At the B2GP-PLYP-D3(BJ)//ωB97X-D3(BJ) level, the gas-phase dissociative electron attachment e⁻ + SiCl2(OtBu) → SiCl2 + OtBu⁻ (remark: not checked against measurements) shows a thermochemical threshold at 0 K of 1.41 eV.